Computed values

According to r2SCAN+rVV10, a single Mo adatom on Cu(111) with Pd in a quarter of its top layer (remark: this method missed its lab check on metal adatoms; the added element's arrangement is assumed) has an adsorption energy from the free atom (negative if bound) of -2.592 eV.